Task: estimate the r2SCAN+rVV10 result for NH2/H-terminated AlN(10-10) (NH2 on every top Al, H on every top N) with 4.3 NH2 nm⁻² exchanged for Br (0.93 nm² surface cell) (remark: from a provisional projection).
Answer: average Br–Al ICOHP of added Br bonded to 1 Al -6.02 eV and mean Br-Al bond order (ICOBI) for added Br bonded to 1 Al 0.77